With r2SCAN, we obtain for the (100) surface of Ti2CN [Pmmn] (9.0 Å film) a work function of 3.58 eV.
Calculations on a (100)-oriented surface of RuSeTe [Pmn21] (film thickness 3.9 Å) with HSE06 (remark: doubtful: the k-mesh, or the interpolation on it, may be too coarse) yield a work function of 4.86 eV.
With LDA, we obtain for the (010) surface of PtNiSi2 [Pmn21] (16.2 Å film) a work function of 5.00 eV.
Calculations on a (11-20) film of Ta2C (about 8 Å thick, with Zr for the outermost Ta) with r2SCAN yield a work function of 3.07 eV.
With PBEsol, we obtain for a (111) film of PtNi3 (about 8 Å thick, with Fe for the outermost Pt) a work function of 5.13 eV.
With PBE, we obtain for Si substituting for Sb (site 2 of 2) in a sheet of GeSb2Te4 (12.5% Si) (remark: doubtful) a work function of 4.62 eV.
Calculations on a (010)-oriented surface of titanium monosilicide [Cmmm] (film thickness 6.3 Å) with PBE yield a work function of 3.57 eV.
With PBEsol, we obtain for a (100)-oriented surface of CeZnSbO [P4/nmm] (film thickness 4.1 Å) a work function of 3.58 eV.
Calculations on a (001)-oriented surface of rock-salt hafnium nitride [Fm-3m] (film thickness 15.9 Å) with AM05 yield a work function of 2.00 eV. Experimentally, HfN (Fm-3m) has a work function of 3.7 eV.
With PBEsol, we obtain for a Ge-for-Ga substitution in a sheet of InGaTe2 (25% Ge-doped) (remark: doubtful) a work function of 4.23 eV.
Calculations on a (100)-oriented surface of D023 hafnium trialuminide (film thickness 3.9 Å) with LDA yield a work function of 4.22 eV.
Calculations on a nanosheet of Nb2STe2Se with PBEsol yield a work function of 5.09 eV.
With PBEsol, we obtain for a (110)-oriented surface of Fe2PtPd [Pmmm] (film thickness 8.7 Å) a work function of 5.03 eV.
Calculations on the (11-20) surface of WAlN2 [P3m1] (7.5 Å film) with vdW-DF-C09 yield a work function of 3.68 eV.
With PBE, we obtain for a (10-11)-oriented surface of trigonal tellurium (film thickness 8.4 Å) a work function of 4.63 eV. Experiment gives Te (A8, P3121) a work function of 4.76 eV (photoelectric).
With PBEsol, we obtain for a (111)-oriented surface of niobium [Im-3m] (film thickness 12.3 Å) a work function of 3.89 eV. In the lab, it shows a work function of 4.36 eV (bcc, single crystal, (111) face).